Calculated properties

Calculations on Ge2 Ir2 Np1 (space group I4/mmm) with HSE yield a density of states within about 0.2 eV of the Fermi level of 0.295 states/eV per atom, a spin polarisation near the Fermi level of 12.90 % and a largest spin moment on one atom of 3.812 μB. Calculations on Nb1 Se3 Te3 Ti2 (space group P3m1) (fixed Hf2NbSe3Te3 cell) with HSE yield a density of states within about 0.2 eV of the Fermi level of 0.400 states/eV per atom.